{"compound": "orthorhombic ZnAu8Mg2", "space_group": "Immm, No. 71", "method": "DFT-r2SCAN", "bulk resistivity times mean free path along the axis where the product is largest [×10⁻¹⁶ Ω m²]": 18.8}
{"compound": "orthorhombic Np2NiBaS4", "space_group": "Cmcm, No. 63", "method": "DFT-r2SCAN", "bulk resistivity times mean free path along the axis where the product is largest [×10⁻¹⁶ Ω m²]": 246, "transport spin polarization P_t [%]": 100}
{"compound": "monoclinic Sn2AgCaS4", "space_group": "P2/m, No. 10", "method": "DFT-r2SCAN", "bulk resistivity times mean free path along the axis where the product is largest [×10⁻¹⁶ Ω m²]": 45.1}
{"compound": "tetragonal Au3Cu2", "space_group": "I4/mmm, No. 139", "method": "DFT-r2SCAN", "bulk resistivity times mean free path along the axis where the product is largest [×10⁻¹⁶ Ω m²]": 10.3}
{"compound": "tetragonal Ni4Y2AsP3", "space_group": "P-4m2, No. 115", "method": "DFT-r2SCAN", "bulk resistivity times mean free path along the axis where the product is largest [×10⁻¹⁶ Ω m²]": 32.2}
{"compound": "monoclinic Ti3HfSc2N6", "space_group": "C2/m, No. 12", "method": "DFT-r2SCAN", "bulk resistivity times mean free path along the axis where the product is largest [×10⁻¹⁶ Ω m²]": 10.9}
{"compound": "Ba2FeInO6", "space_group": "P4/mmm", "method": "r2SCAN+U", "bulk resistivity times mean free path along the axis where the product is largest [×10⁻¹⁶ Ω m²]": 77.6, "transport spin polarization P_t [%]": 54}
{"compound": "tetragonal Ga3WTi4", "space_group": "I4/mmm, No. 139", "method": "DFT-r2SCAN", "bulk resistivity times mean free path along the axis where the product is largest [×10⁻¹⁶ Ω m²]": 24.9}
{"compound": "monoclinic La3Ge2Si2", "space_group": "C2/m, No. 12", "method": "DFT-r2SCAN", "bulk resistivity times mean free path along the axis where the product is largest [×10⁻¹⁶ Ω m²]": 40.2}
{"compound": "trigonal In2Pd3IrLa2", "space_group": "P3m1, No. 156", "method": "DFT-r2SCAN", "bulk resistivity times mean free path along the axis where the product is largest [×10⁻¹⁶ Ω m²]": 32.4}
{"compound": "tetragonal Pt4Sc3Ca", "space_group": "P4/mmm, No. 123", "method": "DFT-r2SCAN", "bulk resistivity times mean free path along the axis where the product is largest [×10⁻¹⁶ Ω m²]": 9.51}
{"compound": "orthorhombic ZnCa2Sb2", "space_group": "Ibam, No. 72", "method": "r2SCAN+rVV10", "bulk resistivity times mean free path along the axis where the product is largest [×10⁻¹⁶ Ω m²]": 480}